Crystal; System; Theory; Remark; ⁷¹Ga C_Q [MHz]; Asymmetry parameter η of the electric field gradient tensor
amorphous InGaZnO4 of low density (4.75 g/cm³); Ga atom (bonded to 4 O at 1.82 to 1.94 Å), defect-free, quenched sample 4; r²SCAN; "such values missed their lab check; a learned potential made the glass; the sign means little, as η is near 1"; -20.9; 0.93